Computed values

V_O near the a-ZrO2/a-Al2O3 interface, at a depth of 3.1 Å in amorphous Al2O3 from interface 2, 3-fold coordinated by Al by DFT (r2SCAN) (remark: one site in one model; a metastable level in HSE06; the defect moves or rebonds away from this site; not converged with the cell's size; a lower structure may be missing; the same calculation in HSE06 missed its lab check) → thermodynamic charge-state transition energy (+2/+1) measured from the valence band top of amorphous ZrO2 3.97 eV